According to r²SCAN, a (11-20)-oriented Pb₃CdSnS₅ surface (R3m) (6.1 Å film) has a mean distance to the closest neighbouring atom of 2.587 Å, a slab thickness between the outermost nuclei of 4.217 Å and a shortest interatomic distance of 2.374 Å.
At the PET-OMat-S (machine-learned potential) level, Rh4Al3GaGe2 (Cm) shows a Hill shear modulus of 48.47 GPa, a Hill-averaged Young's modulus of 130.7 GPa, a highest Γ-point phonon frequency of the simulation cell of 332.8 cm⁻¹, an E_mix (ref. Rh₂Ga₂Ge and Rh₂Al₂Ge, both P-3m1) of -0.950 meV per atom, a ν_VRH of 0.348 and an aggregate compressional wave velocity V_P of 5.287 km/s.
According to HSE06, H substituting for O (2-fold site) in ZnMoO4 (P2/c) (1 in 16) (remark: doubtful: two programs disagree under PBEsol) has a maximum site-projected spin moment of 0.497 μ_B.
At the r²SCAN level, a neutral sulfur monovacancy (V(S)) (next to 1 Cd and 3 Zn) in MgCdZn₆S₈ (P-42m) (32-atom cell) shows a mean outward NN displacement Δr around the defect of -0.180 Å and a maximum host-atom displacement of 0.953 Å.
At the HSE06 level, a neutral antimony monovacancy (V(Sb)) in AuNiSb (F-43m) (24-atom cell, from the pure elements) (remark: doubtful: it includes the strain energy of another functional's geometry) shows a formation energy of 2.63 eV.
At the PBEsol level, lithium substituting for nickel (Li(Ni)) (site 3 of 3) in VPd₄Ni₃Ge₄ (P-4m2) (1 in 12) shows a density of states N(E) averaged over approximately E_F ± 0.4 eV of 0.534 states/eV per atom, a spin polarization around the Fermi energy of -5.52 %, a net spin magnetisation per cell of 6.733 μ_B and a maximum site-projected spin moment of 1.326 μ_B.
At the HSE06 level, a (110)-oriented CrTiZrN₃ surface (I4mm) (8.7 Å film) (remark: doubtful: it includes the strain energy of another functional's geometry) shows a surface formation energy of 0.88 J/m^2.
According to PBEsol, ScSbTe (I4/mmm) has a ΔE_f of -0.89 eV/atom.